DFT results

crystal, symmetry, case, functional, remark, isotropic hyperfine interaction with the oxygen-17 nucleus [MHz], "axial component of the ¹⁷O hyperfine tensor, (A∥ − A_iso)/2 [MHz]", oxygen-17 quadrupole coupling constant (QCC) [MHz], N↑ − N↓ in the atom's Voronoi cell [electrons]
alpha-Al2O3, R-3c, "C on Al's site next to Ga on Al's site, charge 0, spin 1/2, about C1 symmetry, nucleus: O with 4 Al at 1.84 to 1.97 Å, 2.56 Å from the atom with the most spin", PBEsol on HSE06 geometries, this charge is never the stable one, -7.29, -2.99, 2.37, 0.021